Computed values

When Ti(cyclo[CCHCHCHCH])Cl3 adsorbed on Si-terminated C54-TiSi2(111) is calculated with r2SCAN+rVV10//rev-vdW-DF2 (remark: the same calculation in rev-vdW-DF2 missed its lab check), the reaction energy to form it from solid titanium and gaseous CH4, HCl and H2 is 1.10 eV.
We ran HSE06 on r2SCAN geometries on an O atom (bonded to 2 In and 2 Zn; 3.39 Å from the defect) at interstitial H (charge +1; as a hydroxyl; nearest metals Ga at 2.3 Å, Zn at 2.6 Å, In at 2.6 Å, Zn at 3.1 Å and Zn at 3.4 Å) in amorphous InGaZnO4 of low density (5.24 g/cm³) (remark: such values missed their lab check; a learned potential made the glass) and found that its ¹⁷O quadrupole coupling constant (C_Q) is 1.87 MHz.